Simulation summary

According to AM05, Y3AlInN5 (Imm2) (remark: doubtful: it includes the strain energy of another functional's geometry) has an energy of mixing from Y3In2N5 and Y3Al2N5 in the Immm structure of 2.862 meV/atom.